Simulation summary

crystalline germanium (Fd-3m) with 3.4×10²⁰ cm⁻³ of tellurium impurities occupying 0.781% of the lattice sites, periodic dopants in the neutral charge state, undoped r2SCAN lattice vectors, spin-orbit effects omitted, bottom of the conduction band taken at L; HSE06 on r2SCAN geometries (remark: not checked against measurements; dopant states pin the Fermi level, so the carrier count is an estimate); energy of the lowest split conduction-band-edge level in the doped crystal relative to the undoped edge: -0.364 eV; unfolded spectral weight of the lowest component of the split conduction band minimum: 15 %; energy of the second-lowest split conduction-band-edge level in the doped crystal relative to the undoped edge: -0.058 eV; spectral weight of the second-lowest CBM-derived level: 74 %; doping-induced shift of the third-lowest CBM sublevel: 0.229 eV; spectral weight of the third-lowest level into which the conduction band edge splits: 7 %
3C-SiC (F-43m) with N on 6.25% of the C sites (3.0×10²¹ cm⁻³), periodic array of neutral dopants, at the undoped r2SCAN lattice, no spin-orbit coupling; HSE06 on r2SCAN geometries (remark: not checked against measurements); energy of the lowest split conduction-band-edge level in the doped crystal relative to the undoped edge: -0.460 eV; unfolded spectral weight of the lowest component of the split conduction band minimum: 32 %; energy of the second-lowest split conduction-band-edge level in the doped crystal relative to the undoped edge: -0.047 eV; spectral weight of the second-lowest CBM-derived level: 67 %
F-43m InP containing 6.1×10²⁰ cm⁻³ of Sn_In defects (3.12% of In sites), periodically arranged neutral impurities, cell dimensions from r2SCAN+rVV10 for the undoped crystal, no spin-orbit interaction; r2SCAN meta-GGA (remark: not checked against measurements); energy of the lowest split conduction-band-edge level in the doped crystal relative to the undoped edge: -0.116 eV; unfolded spectral weight of the lowest component of the split conduction band minimum: 91 %; energy of the second-lowest split conduction-band-edge level in the doped crystal relative to the undoped edge: 0.454 eV; spectral weight of the second-lowest CBM-derived level: 8 %
heavily bismuth-doped silicon (Fd-3m, 3.12% of sites substituted, 1.5×10²¹ cm⁻³), periodically repeated neutral dopants, lattice constants fixed at the undoped r2SCAN values, no SOC; HSE06 on r2SCAN geometries (remark: not checked against measurements); energy of the lowest split conduction-band-edge level in the doped crystal relative to the undoped edge: -0.211 eV; unfolded spectral weight of the lowest component of the split conduction band minimum: 84 %; energy of the second-lowest split conduction-band-edge level in the doped crystal relative to the undoped edge: 0.300 eV; spectral weight of the second-lowest CBM-derived level: 12 %
As-doped 4H-SiC (P6₃mc, 1.3×10²¹ cm⁻³, 2.78% of C sites substituted), uncharged dopants in a regular array, each on a hexagonal site next to 4 silicon atoms, r2SCAN lattice as before doping, 3m symmetry at the dopant, SOC ignored; LAK on r2SCAN geometries (remark: not checked against measurements; another form is close in energy, and other methods may prefer it); energy of the lowest split conduction-band-edge level in the doped crystal relative to the undoped edge: -0.213 eV; unfolded spectral weight of the lowest component of the split conduction band minimum: 81 %; energy of the second-lowest split conduction-band-edge level in the doped crystal relative to the undoped edge: -0.007 eV; spectral weight of the second-lowest CBM-derived level: 14 %
heavily bismuth-doped SiGe (F-43m, 1.5×10²¹ dopant atoms/cm³ on 6.25% of the germanium sites), ordered alloy, neutral dopants in a periodic supercell, undoped r2SCAN lattice parameters, without SOC; TASK on r2SCAN geometries (remark: not checked against measurements); energy of the lowest split conduction-band-edge level in the doped crystal relative to the undoped edge: -0.225 eV; unfolded spectral weight of the lowest component of the split conduction band minimum: 79 %; energy of the second-lowest split conduction-band-edge level in the doped crystal relative to the undoped edge: 0.345 eV; spectral weight of the second-lowest CBM-derived level: 18 %
crystalline InGaZnO₄ (R3m) at a substitutional Sn doping level of 3.1×10²¹/cm³ (Zn-site fraction 25%), Ga and Zn on separate crystal planes, periodically arranged neutral dopants, cell fixed to the undoped r2SCAN one, spin-orbit interaction omitted; LAK on r2SCAN geometries (remark: not checked against measurements; the conduction band edge is ill-defined); energy of the lowest split conduction-band-edge level in the doped crystal relative to the undoped edge: -0.743 eV; unfolded spectral weight of the lowest component of the split conduction band minimum: 80 %; energy of the second-lowest split conduction-band-edge level in the doped crystal relative to the undoped edge: 1.717 eV; spectral weight of the second-lowest CBM-derived level: 19 %
2H-WSe₂ (P63/mmc) with 12.5% of the W atoms replaced by Nb (2.0×10²¹ cm⁻³), layered bulk crystal, periodic neutral dopants, pristine r2SCAN+rVV10 cell, no SOC; HSE06 on r2SCAN+rVV10 geometries (remark: not checked against measurements); shift upon doping of the lowest component of the split minority-spin CBM: 0.090 eV; spectral weight w of the lowest-lying sublevel of the minority-spin conduction-band edge: 85 %; dopant-induced shift ΔE of the second-lowest sublevel of the minority-spin conduction-band edge: 0.187 eV; spectral weight of the second-lowest-energy component of the split conduction band minimum in the minority-spin channel: 10 %